Simulation summary

Task: estimate the HISS result for Ag4Cu3 [I4mm].
Answer: calculated band gap 0.00 eV

Task: estimate the WC result for Bi2KMg2Rb [P4mm].
Answer: calculated band gap 0.37 eV

Task: estimate the r2SCAN meta-GGA result for Ge2NiRuSr [F222].
Answer: calculated band gap 0.00 eV

Q: What does HSEsol give for AsCa2CdSb [Cmc21]?
A: The calculated band gap is 1.26 eV.